Calculated properties

At the HSE06 on r2SCAN geometries level, an In atom (bonded to 5 O at 2.08 to 2.24 Å) in a-InGaZnO4 (low density, 4.75 g/cc) (defect-free, quenched sample 6) (remark: such values missed their lab check, which had only other elements; a learned potential made the glass) shows an indium-115 quadrupolar coupling C_Q of 147 MHz.